Simulation summary

According to DFT-r2SCAN, WBe12 [I4/mmm, No. 139] has a shear modulus of 170 GPa, a Young's modulus of 369 GPa, a Poisson ratio of 0.09, a density of 4.47 g/cm³, a hydrostatic bulk modulus of 149 GPa and a universal anisotropy index of 0.09.

At the DFT-r2SCAN level, Ti4InAlN2 [P-6m2, No. 187] shows a shear modulus of 113 GPa, a Young's modulus of 275 GPa, a Poisson ratio of 0.21, a density of 5.48 g/cm³, a hydrostatic bulk modulus of 160 GPa and a universal anisotropy index of 0.05.